* beta-Ga<sub>2</sub>O<sub>3</sub>, Mo<sub>Ga</sub>, charge +1, spin 1, on the Ga site with 6 O at a mean 2.00 Å, about C1 symmetry, nucleus: Ga with 6 O at 1.92 to 2.12 Å, 3.12 Å from the atom with the most spin: PBEsol on HSE06 geometries quadrupole coupling eQVzz/h of ⁶⁹Ga 9.50 MHz, net spin on the atom (in its Voronoi cell) 0.013 electrons
* surface reaction SiH<sub>2</sub>I<sub>2</sub>* → SiH<sub>2</sub>I* + I* over Si-terminated NbSi<sub>2</sub>(10-12) with a preadsorbed I density of 5.2 per nm², 1.53 nm² of surface per periodic cell: harmonic transition-state theory on RPBE//rev-vdW-DF2 (remark: the surface itself rearranges; an adsorbed state may be short-lived; a lower path, on which other bonds change too, may exist) log10 of the backward rate constant in s⁻¹ (300 °C, per site at unit coverages) -6.4
* reaction Ru(EtCp)(dmpd)* + O* → Ru(cyclo[C(CH2CH3)CCHCHCH])(dmpd)* + OH* on Ru(10-15) precovered with 5.9 O per nm², 1.69 nm² cell, dmpd: 2,4-dimethylpentadienyl: harmonic transition-state theory on r2SCAN+rVV10//rev-vdW-DF2 (remark: the same calculation in rev-vdW-DF2 missed its lab check on clean surfaces' barriers; the layer rearranges into a higher form than its reference, and a lower one may exist; the barrier may be far too high, as the path may not begin at the reactant's lowest pose; the search may have missed a lower arrangement of the layer; may be too fast, as any rise to the separated fragments isn't counted) log10 of the forward rate constant in s⁻¹ (200 °C, per site at unit coverages) -2.9, log10 of the forward rate constant in s⁻¹ (300 °C, per site at unit coverages) -0.2, log10 of the forward rate constant in s⁻¹ (400 °C, per site at unit coverages) 1.7
* indium zinc oxide (amorphous, 5 In per 1 Zn), In atom (bonded to 5 O and 1 H; to 5 O without the defect; 1.98 Å from the defect) at an O vacancy with one H 4.1 Å away (charge +1; as H on metal; the missing O was bonded to 4 In; the metals nearest to the vacant site are In at 2.2 Å, In at 2.3 Å, In at 2.5 Å, In at 2.7 Å and Zn at 2.9 Å): HSE06 on r2SCAN geometries (remark: such values missed their lab check, which had only other elements; a learned potential made the glass; the sign means little, as η is near 1) quadrupole coupling C_Q of ¹¹⁵In 240 MHz